[PBEsol at r²SCAN's lattice] MgO in No. 225, O-site N, defect charge +4, Cs point symmetry: interatomic distance d_N–O from the defect N, averaged over 2 adjacent O atoms = 1.395 Å
[HSE06 at r²SCAN's lattice] hexagonal La2O3 in P-3m1, N on O's site, charge +4, at a 4-fold site of O, C1 but nearly Cs symmetry: interatomic distance d_N–O from the defect N, averaged over 2 adjacent O atoms = 1.348 Å